First-principles data

compound  case  method  remark  ⁷¹Ga quadrupolar coupling constant C_Q [MHz]
low-density amorphous InGaZnO4 (5.53 g/cm³)  Ga atom (bonded to 4 O; to 5 O without the defect; 2.07 Å from the defect) at an O vacancy holding one H (charge +1; as H on metal; the missing O was bonded to 3 Ga and 1 Zn; nearest metals Ga at 2.1 Å, Zn at 2.2 Å, Ga at 2.4 Å, Ga at 2.5 Å and Ga at 3.1 Å)  HSE06 on r2SCAN geometries  such values missed their lab check; a learned potential made the glass; the structure isn't a minimum in HSE06  -11.8